First-principles data

Formula; Functional; Energy change from the start [eV]
Si: the Si(001) surface with 1 C, 1 Ge and 1 H added, structure 75d8ea; r²SCAN; -4.09